{"formula": "junction of two C11b MoSi2(110) leads separated by 7 atomic planes of Ta-terminated NaCl-type TaN(111)", "case": "listed from the bottom up, matched at 3:7:3 surface cells, strained by up to 3.3%, each crystal's close-packed rows turned from the last one's by 19° then 19°", "xc": "DFT (r2SCAN)", "remark": "an idealized interface; a lower structure may exist", "interlayer spacing (between the lower MoSi2 and the TaN) [Å]": 2.33, "shortest Si-N distance (between the lower MoSi2 and the TaN) [Å]": 3.65, "shortest Si-Ta distance (between the lower MoSi2 and the TaN) [Å]": 2.48, "shortest Mo-N distance (between the lower MoSi2 and the TaN) [Å]": 3.73, "shortest Mo-Ta distance (between the lower MoSi2 and the TaN) [Å]": 2.67}
{"formula": "MoP", "sg": "P-6m2", "case": "free-standing 0.65 nm thick (11-20) film, 4 atomic layers, 300 K, current along [0001], by projection on atomic spheres", "xc": "DFT (r2SCAN)", "share of the ballistic conductance (layer 1 from the top, Mo/P) [%]": 33.5, "share of the ballistic conductance (layer 2 from the top, Mo/P) [%]": 16.5}
{"formula": "the reaction SiH2Br2* → SiHBr2* + H* on Si-terminated tetragonal WSi2(112)", "xc": "harmonic transition-state theory on r2SCAN+rVV10//rev-vdW-DF2", "remark": "the same calculation in rev-vdW-DF2 missed its lab check on barriers", "log10 of the forward rate constant in s⁻¹ (200 °C)": 7.6, "log10 of the forward rate constant in s⁻¹ (300 °C)": 8.4, "log10 of the forward rate constant in s⁻¹ (400 °C)": 9.0, "log10 of the backward rate constant in s⁻¹ (300 °C, per site at unit coverages)": -3.9, "log10 of the reaction probability per collision from the gas (300 °C)": -4.1}
{"formula": "gas-phase abstraction Ni(tmeda)Cl2 + CH3 → Ni(CH3N(CH2)CH2CH2N(CH3)CH3)Cl2 + CH4", "case": "tmeda: tetramethylethylenediamine", "xc": "transition-state theory with Eckart tunneling on ωB97M-V//ωB97X-D3(BJ)", "remark": "not checked against measurements; spin-contaminated", "log10 of the rate constant in cm³ molecule⁻¹ s⁻¹ (100 °C, high-pressure limit)": -29.7, "log10 of the rate constant in cm³ molecule⁻¹ s⁻¹ (200 °C, high-pressure limit)": -26.6, "log10 of the rate constant in cm³ molecule⁻¹ s⁻¹ (300 °C, high-pressure limit)": -24.5, "log10 of the rate constant in cm³ molecule⁻¹ s⁻¹ (400 °C, high-pressure limit)": -22.9}
{"formula": "gas-phase dissociation MoCp(CO)(NO)⁻ → MoCp(NO)⁻ + CO", "xc": "ωB97M-V//ωB97X-D3(BJ)", "remark": "not checked against measurements; far from the other functionals; the double hybrid and the other functionals disagree", "dissociation energy at 0 K [eV]": 2.11}
{"formula": "hydroxylated monoclinic HfO2(-111), with 2.3 terminal OH and 2.3 bridging OH per nm²", "case": "surface Hf atom (bonded to 6 O, and to C of the adsorbate; 1.5 Å below the adsorbate-free surface's top heavy atom) beside intact adsorbed InMe3, coverage 0.76 per nm²", "xc": "HSE06 ΔSCF on r2SCAN+rVV10 geometries", "remark": "its lab check passed, but had no case like this; less sure for a transition metal in a compound", "core-level Hf 4f7/2 binding-energy shift (relative to the substrate's own line) [eV]": -0.04}
{"formula": "S_Co substitutional defect at the Σ5 (310)[001] symmetric tilt GB in CoSi2 (fluorite)", "case": "substituting for Co on the boundary plane, one solute atom per 0.89 nm²", "xc": "DFT (r2SCAN)", "remark": "not checked against measurements; a lower, rearranged form isn't counted", "segregation energy from a substitutional site in bulk CoSi2 (negative if bound) [eV]": -0.48}
{"formula": "anatase (TiO2)", "case": "Al–vacancy complex (Al_Ti–v_O), charge +1, atom: O with 1 Al at 1.85 Å and 2 Ti at 1.92 Å, 1.9 Å from the defect", "xc": "r2SCAN ΔSCF", "remark": "such values missed their lab check; HSE06 may give another structure", "core-level O 1s binding-energy shift (relative to the perfect crystal) [eV]": 0.10, "initial-state part of the O 1s shift (relative to the perfect crystal) [eV]": -0.22, "final-state (screening) part of the O 1s shift (relative to the perfect crystal) [eV]": 0.32}
{"formula": "Pt5Bi8I3", "sg": "C2/m", "case": "r2SCAN structure, axes b < c < a", "xc": "r2SCAN + spin-orbit coupling", "remark": "without dispersion, so weakly bound layers or chains may lie too far apart", "mean Fermi velocity [×10⁵ m/s]": 3.92}
{"formula": "the gas-phase dissociation ZrCl3(OAc) → ZrCl3 + OAc", "xc": "ωB97M-V//ωB97X-D3(BJ)", "remark": "not checked against measurements", "bond dissociation energy at 0 K [eV]": 5.36}
{"formula": "clean C54 TiSi2(001) surface", "case": "C atom (bonded to 3 H and Al) of intact adsorbed AlMe2Cl, coverage 0.64 per nm²", "xc": "PBEsol ΔSCF on r2SCAN+rVV10 geometries", "remark": "its lab check passed, but had no case like this; the thin slab distorts; the surface is metastable, as it has a lower form; at best metastable, as a reacted form is lower", "core-level C 1s binding energy (from the Fermi level, calibrated to one measured line) [eV]": 283.83}
{"formula": "MnCl2 (10-14) surface", "case": "reaction Mn(CH3)* + Cl* + CH4(g) → Mn(CH3)2* + HCl(g) at a top Mn atom (originally bonded to 5 Cl), 1.58 nm² cell", "xc": "HSE06-D3(BJ)//r2SCAN+rVV10", "remark": "not checked against measurements; a state may be metastable", "reaction energy of the ligand's uptake [eV]": 2.68}
{"formula": "lone H2 molecule on a substrate-free, pristine SiO2 sheet with the hexagonal bilayer structure", "xc": "transition-state theory on HSE06-D3(BJ) on r2SCAN+rVV10 geometries", "remark": "not checked against measurements; rough, by a factor of ten or more; no tunnelling", "log10 of the rate of crossing the barrier through the sheet in s⁻¹ (per opening, from the gas at 1 bar, 25 °C)": 4.1, "log10 of the rate of crossing the barrier through the sheet in s⁻¹ (per opening, from the gas at 1 bar, 400 °C)": 6.6}
{"formula": "reaction Cu(acac)2* → Cu(acac)* + acac* on Al-terminated θ-CuAl2(001) precovered with 10.9 O per nm²", "case": "1.83 nm² cell, acac: acetylacetonate", "xc": "harmonic transition-state theory on r2SCAN+rVV10//rev-vdW-DF2", "remark": "the same calculation in rev-vdW-DF2 missed its lab check on clean surfaces' barriers; the surface itself rearranges; the layer rearranges into a lower form than its reference; an adsorbed state may be short-lived; it may split as it lands; the layer has a lower arrangement that the search missed; counts from the reactant's rearranged layer; the top may be too high, as its layer is in a higher form than the reactant's; only an estimate, as no saddle converged; further bonds break past the saddle", "log10 of the forward rate constant in s⁻¹ (200 °C)": 9.0, "log10 of the forward rate constant in s⁻¹ (300 °C)": 9.4, "log10 of the forward rate constant in s⁻¹ (400 °C)": 9.7}
{"formula": "free-standing ZrO2 slab (parent phase: antipolar orthorhombic Pbca, orientation: (211), cation layers: 3)", "case": "indexed on a 10.1 × 5.3 × 5.1 Å cell, bare", "xc": "one-shot HSE06 on r2SCAN+rVV10 orbitals and geometries", "remark": "this method missed its lab check; the k-mesh can miss a band edge", "ionisation energy (from the bulk band edge, mean of both faces) [eV]": 8.16}
{"formula": "Hf0.5Zr0.5O2 in the centrosymmetric, antipolar orthorhombic Pbca structure", "case": "clamped to the polar phase's (111) plane at +1% biaxial strain, in its own lowest orientation, one quasi-random Hf16Zr16O64 cell", "xc": "DFT (LDA)", "remark": "not checked against measurements", "shortest edge of the pseudocubic cell [Å]": 5.000, "middle edge of the pseudocubic cell [Å]": 5.034, "longest edge of the pseudocubic cell [Å]": 5.216}